* Sc2TiNbGe2 (P-4m2), -1.5% (001) biaxial strain: PET-OMAD-S (machine-learned potential) strain energy per atom 4.714 meV/atom, average in-plane normal stress (+ tensile, − compressive) -2.787 GPa
* Ca4Co3Ir3Pb2 (R-3m), +2% (0001) biaxial strain: GGA-PBEsol density of states within about 0.4 eV of the Fermi energy 1.004 states/eV per atom, spin polarisation near the Fermi level -35.94 %, maximum spin magnetic moment on a single atom 1.216 μB, strain energy per atom 8.237 meV/atom, average in-plane normal stress (+ tensile, − compressive) 3.607 GPa
* Mg2Hg2SSe3 (P3m1): MACE-MPA-0 (machine-learned potential) (remark: without LO-TO splitting) highest-frequency Γ mode without LO–TO splitting 321 1/cm
* FeAuPdMn (I-4m2): PET-OMat-S (machine-learned potential) c44 74.42 GPa, Poisson's ratio from the Hill-averaged bulk and shear moduli 0.178, longitudinal wave velocity of the polycrystalline aggregate 3.472 km/s, isotropic aggregate VS 2.174 km/s, elastic Debye temperature θD 290.7 K
* WMnFeZn (F-43m), on the lattice of WMnFeAl: GGA-PBEsol density of states within about 0.2 eV of the Fermi energy 0.919 states/eV per atom, average electron speed at the Fermi level 1.847 10⁵ m/s, spin polarisation near the Fermi level -74.48 %, Voigt–Reuss–Hill shear modulus 113.2 GPa, VRH-averaged elastic modulus E 296.2 GPa, c11 352.0 GPa
* GaAl3SbAs3 (P3m1), +2.4% (0001) biaxial strain: HSE calculated bandgap 0.53 eV
* Y4AuAsSe2 (P2/m), +1.6% uniaxial strain parallel to [010]: r²SCAN density of states within about 0.2 eV of the Fermi energy 0.552 states/eV per atom, strain energy per atom 1.663 meV/atom, uniaxial stress (tension positive) 1.380 GPa
* HfZrW4Mo2C6 (Pm): r²SCAN calculated bandgap 0.00 eV
* LuAl2GaN4 (Cmmm): HSE electron band mass 0.33 m0
* PdSn4 (Ccce): LDA (VWN) density of states within about 0.2 eV of the Fermi energy 0.329 states/eV per atom
* NaSc2AsO6 (R3): GGA-PBEsol V/N 11.4 Å3/atom
* Sc2MnCo3 (Cmmm): PBEsol+DMFT calculated bandgap 0.00 eV
* NaCuS (P63/mmc): GGA-PBEsol electron band mass 0.09 m0
* Hg3ZnSTe3 (R3m): HSE calculated bandgap 0.00 eV
* Ni2Co3RuSi4 (C2/m): r²SCAN ρ 7.103 g/cm³, average nearest-neighbor distance ⟨dNN⟩ 2.333 Å, a-axis length 9.684 Å, b-axis length 7.488 Å, c 8.128 Å, β (conventional cell) 126.4 deg
* C3H6N8O6 (P-1): DD-r2SCANH calculated bandgap 4.92 eV